Crystal & Space group & System & Theory & Remark & Result & lab value \\
\hline
CoNi3Si4 & Pm & +3% biaxial strain in the (010) plane & DFT (PBE) & - & mean atomic volume 12.2 A^3/atom & - \\
PtAu3Bi2Sn2 & P3m1 & at 2 GPa & DFT (PBE) & - & DOS(E$_{F}$) 0.432 states/eV per atom & - \\
RbLuSbI & R3m, no. 160 & at 4 GPa & DFT (PBE) & - & hole effective mass (harmonic mean over directions) 0.595 m_e & - \\
CaRu$_{2}$P$_{2}$ & I4/mmm, no. 139 & - & r2SCAN meta-GGA & - & DOS within ~0.2 eV of E$_{F}$ 0.257 states/eV per atom & - \\
HfSi5C6 & P3m1 & - & DFT (PBE) & without LO-TO splitting & top zone-centre optical mode 888 cm^-1 & - \\
ordered CdSe$_{0.25}$Te$_{0.75}$ & R$\bar{3}$m, no. 166 & - & DFT (PBEsol) & - & calculated band-gap energy 0.00 eV & - \\
MnP-type PtGe & - & +3.6% shear strain between [001] and [100] & DFT (PBE) & - & calculated band-gap energy 0.00 eV & unstrained PtGe (B31, Pnma): band gap = 0 eV (a metal, no gap) \\
CdMnGeO$_{4}$ & Imma, no. 74 & -1.2% biaxial strain in the (001) plane & DFT (PBEsol) & - & mean atomic volume 11.8 A^3/atom & - \\
La2NiAlO6 & P4/mmm & - & DFT (PBEsol) & - & mean atomic volume 10.8 A^3/atom & - \\
ordered GaTe$_{0.125}$Se$_{0.875}$ & P3m1, no. 156 & -2.4% biaxial strain in the (0001) plane, other dimensions held & PBE+D3(BJ) & - & average nearest-neighbor distance 2.461 Å; minimum first-shell coordination distance d$_{min}$ of Te 2.590 Å; longest Te bond length in the first coordination shell 2.590 Å & - \\
GeBi2Te4 & - & sheet, +2% uniaxial strain along a shortest lattice vector, other dimensions held & PBE0@PBE & - & calculated minimum direct band gap 1.415 eV & - \\
ordered CdSe$_{0.5}$Te$_{0.5}$ & R3m, no. 160 & - & DFT (PBEsol) & - & calculated band-gap energy 0.15 eV & - \\